1. single H-WTe2 sheet lying on a polar single sheet of CuInP2S6, √3×√3 on 1×1 cells, rotated by 30°, the polar layer strained to fit, the polar layer's dipole towards H-WTe2, which lies on its side with the Cu: optB86b-vdW (remark: not checked against measurements) absolute VBM position (referenced to the vacuum above) -4.867 eV, CB edge position vs. top vacuum level -4.091 eV
2. the aqueous cleavage of the Mo-O bond of MoO2(OH)-OMoO2OH (a cluster model of MoO3) by NH3, 3 further explicit waters, etchant at 1 mol/L, a path on which the metal first binds the new group: ωB97M-V/SMD//B3LYP-D4 (remark: this method missed its lab check; includes the metal's uptake of water; the metal may hold too few waters; forms with a further bridge, which can be much lower, were left out) electronic energy ΔE of transition state 1 (hydrogen transfer and Mo–N bond formation) referenced to the free reactants -72.5 kJ mol⁻¹, electronic energy ΔE of the intact-bond intermediate with a new non-aqua ligand on the metal, measured from the isolated reactants -125.7 kJ mol⁻¹, electronic energy change from the isolated reactants to the product complex -96.5 kJ mol⁻¹
3. dimerized Si(100)-(2×1), θ(H) = 1 ML, one H on every dimer atom, reaction Si-H* + NiCp2 → Si-Ni(C5H5)* + CpH (ligand exchange on a hydrogen-ended surface), 1.18 nm² cell: rev-vdW-DF2//r²SCAN+rVV10 (remark: not checked against measurements; a spin crossing wasn't calculated; includes a rearrangement after desorption; its electronic state is in doubt) ΔE‡_overall, largest rise from any state to a subsequent one, desorption step included 0.72 eV
4. amorphous InGaZnO4 of low density (5.53 g/cm³), In atom (bonded to 6 O; 3.75 Å from the defect) at an O vacancy with one H 2.7 Å away (charge -1; as H on metal; the missing O was bonded to 2 In and 1 Zn; the metals nearest to the vacant site are Zn at 1.7 Å, In at 1.7 Å, In at 2.3 Å, Zn at 3.2 Å and In at 3.3 Å): r²SCAN (remark: not checked against measurements; a learned potential made the glass; metals trap two of the electrons, and in HSE06 such forms are almost never as stable as charge +1; without the cell's charged background, about 0.2 eV higher per unit of positive charge; with the core hole its sign may differ) initial-state ΔBE(In 1s) vs. the In mean in the defect-free film 0.41 eV, In 1s binding energy shift without final-state effects, relative to the same atom in the absence of the defect -0.03 eV
5. hexagonal IrAl3 [P63/mmc], substrate-free layer, 1.49 nm thick, parallel to the (11-20) plane, 7 atomic layers: RPBE on rescaled r²SCAN geometries (remark: not checked against measurements) energy per atom relative to the bulk crystal at 0 K 0.141 eV atom⁻¹, effective surface energy γ_eff at 0 K (excess energy per nominal area) 1.08 J m⁻²
6. zincblende gallium phosphide [F-43m], defect pair of an interstitial hydrogen atom and tellurium replacing phosphorus, in its lowest form at each charge: r²SCAN (remark: not checked against measurements) V_rel (q = 0) 18.3 Å³, strain derivative of the formation energy in charge state 0 under tensile biaxial strain in the (001) plane -115 meV/%, dE_f/dε (uniaxial stress ∥ [110], tensile ε > 0, q = 0) -56 meV/%
7. bare Cu(110), surface Cu atom (bonded to 11 Cu, and to Si of the adsorbate; 1.2 Å below the adsorbate-free surface's top heavy atom) beside the adsorbed product of the step SiH2Cl2 → SiH2Cl* + Cl*, coverage 0.93 per nm²: r²SCAN on r²SCAN+rVV10 geometries (remark: the product may have lower forms) Cu Bader charge (ground state) -0.01 e, Bader charge on Cu in the core-hole state, including the charge of the hole 0.53 e
8. Si-H cleavage by HF2⁻(aq) in SiH(SiH3)F-H (cluster model for Si), 3 further explicit waters, etchant at 1 mol/L, associative path: ωB97M-V/SMD//B3LYP-D4 (remark: this method missed its lab check; the change with temperature is unreliable) ΔG‡ at 80 °C (maximum rise in G from the reactants or any prior minimum) 60.6 kJ mol⁻¹, log10 of the Eyring rate constant per bond (s⁻¹) at 80 °C and 1 M etchant 3.9
9. pristine Al(111), surface Al atom (bonded to 6 Al, and to F of the adsorbate; 0.4 Å above the adsorbate-free surface's top heavy atom) beside intact adsorbed WF6, coverage 0.91 per nm²: r²SCAN ΔSCF on r²SCAN+rVV10 geometries (remark: its lab check passed, but had no case like this; partly dissociated, with a bond stretched by over 18%; at best metastable, as a reacted form is lower) E_B(Al 2p3/2) (E_F = 0, calibrated to one experimental line) 73.22 eV, Al 2p3/2 binding energy shift relative to the substrate peak 0.57 eV, initial-state part of BE(Al 2p3/2) − BE(substrate Al 2p3/2) 0.44 eV, final-state term of ΔE_B(Al 2p3/2) relative to the substrate peak 0.13 eV
10. zincblende boron nitride, zinc replacing boron, charge 0, spin 1/2, about C3v symmetry, nucleus: B with 4 N at 1.53 to 1.57 Å, 1.53 Å from the atom with the most spin, mean of 3 alike: HSE06 ¹¹B quadrupolar coupling constant C_Q 0.33 MHz, asymmetry parameter η 0.44, Voronoi spin population of the atom -0.005 electrons, net s-electron spin within the atom's projector augmented-wave sphere -0.003 electrons, p-orbital spin population in the atom's PAW sphere -0.008 electrons
11. CHC_ads → C2_ads + H_ads on aluminum-terminated NiAl(100): rev-vdW-DF2 C-H bond length in the transition state (breaking bond) 1.85 angstrom, abs(ν_imag) at the TS, rigid slab 634 cm⁻¹, transition-state net Bader charge of the adsorbate -2.56 e, ZPE correction to the forward barrier -0.12 eV
12. 2H-MoS2 (P63/mmc) with Nb on 3.12% of the Mo sites (5.8×10²⁰ cm⁻³), bulk layered crystal, periodic array of neutral dopants, at the undoped r2SCAN+rVV10 lattice, no spin-orbit coupling: TASK on r²SCAN+rVV10 geometries (remark: not checked against measurements) Fermi level depth below the valence band maximum (undoped host, rigid-band approximation, same hole concentration) 0.335 eV, N(E_F) of the undoped host with rigid bands at the same hole concentration 2.8e+21 per eV per cm³
13. protolytic elimination of HBr from BBr(OH)2 + H2O to form B(OH)3 in the gas phase: r²SCAN-D4//ωB97X-D3(BJ) (remark: the same calculation in ωB97M-V missed its lab check on activation energies) enthalpy of the singlet transition state relative to the separated reactants at 298 K 20.2 kJ mol⁻¹
14. amorphous-phase PtAl2, melt-quenched: PBEsol (remark: a learned potential made the glass) density 8.61 g/cm^3, volume change from the Fm-3m crystal with as many atoms (uncertain by 0.5 points or more) -6.2 %
15. bare ZrN(100), ordered monolayer of the carboxylic acid C5H10O2 (R-COOH → RCOO* + ½ H2, R = butyl): r²SCAN+rVV10 on rev-vdW-DF2 geometries (remark: this kind of calculation missed its lab check) energetically most favorable coverage on a per-molecule basis (out of 3.18, 3.82 and 4.77) 3.18 molecules/nm²
16. TiN (titanium nitride) [Fm-3m], ordered V-for-Ti substitution (1 per 8 Ti sites), neutral Ti7VN8 cell of symmetry Fm-3m, in tension along [100], other stresses relaxed: r²SCAN lateral strain ε_lat parallel to [010] at 15% axial extension -2.1 %, lateral strain ε_lat parallel to [010] at 17.5% axial extension -2.4 %, lateral strain ε_lat parallel to [010] at 20% axial extension -2.7 %